1. diamond-cubic Ge, Cr at a substitutional site: r2SCAN Bader charge on Cr for defect charge state q = 0 0.76 e, Bader charge on Cr for defect charge state q = -1 0.73 e
2. amorphous In-Ga-O with In:Ga = 1:1, O atom (of those within 4 Å) whose 1s level changes most at an O vacancy holding two H (charge 0): HSE06 ΔSCF on r2SCAN geometries (remark: not checked against measurements; a learned potential made the glass; some sites include a lasting rearrangement of the glass) mean shift in O 1s core-electron binding energy (ΔCEBE) across 4 sites, measured from the oxygen average in the defect-free film 0.02 eV, ΔBE(O 1s) relative to the O mean in the defect-free film (min of 4 sites) -0.36 eV, O 1s core-level binding energy shift relative to the O average in the defect-free film (maximum over 4 sites) 0.39 eV, 1-standard-deviation spread of the O 1s XPS chemical shift over 4 sites 0.43 eV
3. wurtzite Al<sub>0.67</sub>Sc<sub>0.33</sub>N containing 16.7 at.% gallium relative to total cations, relaxed lattice parameters and positions (zero stress), one Al<sub>24</sub>Sc<sub>16</sub>Ga<sub>8</sub>N<sub>48</sub> SQS, no configurational averaging: r2SCAN unit-cell dimension a 3.273 angstrom, c-axis lattice constant 5.067 angstrom
4. gaseous InMe(nPr), name: methyl(propyl)indium: ωB97X-D3(BJ) zero-point energy 3.485 eV
5. additional ruthenium atom in the amorphous TiO<sub>2</sub> matrix, averaged over cells with only the lowest-energy site of each counted: r2SCAN (remark: not checked against measurements; a learned potential made the glass; a charge between them is left out, as it didn't stay on the guest) (2+/0) charge transition level above the VBM 2.62 eV
6. P4mm KNbO<sub>3</sub>(001) slab between two RuO<sub>2</sub>-terminated SrRuO<sub>3</sub>(001) electrodes held at the same potential, 17 cation layers, KO-terminated, cubic perovskite SrRuO<sub>3</sub> strained to match the film, abrupt interfaces, single domain: TASK on r2SCAN+rVV10 geometries (remark: the same calculation in r2SCAN+rVV10 missed its lab check; sensitive to spin; includes any change in the interface's bonding) ferroelectric modulation of the electron barrier height (polarisation away from minus towards the electrode) 0.98 eV
7. aqueous Ge-Si oxidation by CH3CO3H (SiGe cluster model: Ge(OH)<sub>3</sub>-SiH<sub>3</sub>), 3 additional explicit water molecules, 1 M etchant, single-step oxidation, alternative to the lowest pathway found: LC-ωPBE-D3(BJ)/SMD//B3LYP-D4 (remark: this method missed its lab check; ωB97M-V's barriers for Ge and SiGe are far above those from measured etch rates) ΔG‡(25 °C, largest rise from reactants or any earlier minimum) 84.8 kJ mol⁻¹
8. the gas-phase dissociative electron attachment e⁻ + CF3SO3H → CF3SO3⁻ + H, parent molecule: trifluoromethanesulfonic acid: B2GP-PLYP-D3(BJ)//ωB97X-D3(BJ) (remark: not checked against measurements) 0 K thermochemical limit for the reaction -0.71 eV